First-principles data

## trigonal TiIrZn (P-3m1)
DFT (r2SCAN) results
bulk modulus B: 193 GPa